DFT-r2SCAN run on LuThRh in Pnma, orthorhombic finished: volume = 25 Å3/atom
HSE06 with spin-orbit coupling run on Sr2BN2I in R-3m, rhombohedral finished: Eg (HSE06+SOC) = 3.60 eV, HSE06 spin splitting at the valence band maximum = 0.000 meV, Rashba spin-orbit coupling parameter at the top of the valence band in HSE06 = 0.00 eV Å, CB-edge spin splitting Δc from HSE06 = 0.000 meV, Rashba parameter at the conduction band minimum (HSE06) = 0.00 eV Å, ΔE_valley (VBM, HSE06) = 0.000 meV